Simulation summary

BiSbSeTe₂ (Cm) | MACE-MPA-0+D3(BJ) (machine-learned potential) | VRH shear modulus G: 18.01 GPa | Young's modulus E in the Hill approximation: 46.02 GPa | isotropic Poisson ratio (VRH): 0.278